Calculated properties

clean (100) surface of silicon with p(2×2) ordering of buckled dimers, I atom (in I3Ti; bonded to Ti, and to Si of the surface; one of 2 alike) of reacted TiI4 (split into I3Ti (on Si) and I (on Si)), 0.85 nm⁻² coverage / PBEsol ΔSCF on r2SCAN+rVV10 geometries (remark: its lab check passed, but had no case like this; other products may be lower) / core-level I 3d5/2 binding energy (from the vacuum level of the adsorbate-free surface, calibrated to one measured line): 624.98 eV
adsorbate-free Ru(0001), I atom (bonded to Hf, and to 2 Ru of the surface; one of 2 alike) of intact adsorbed HfI4, 0.99 nm⁻² coverage / PBEsol ΔSCF on r2SCAN+rVV10 geometries (remark: its lab check passed, but had no case like this; partly dissociated, with a bond stretched by over 18%) / core-level I 3d5/2 binding energy (from the Fermi level, calibrated to one measured line): 620.13 eV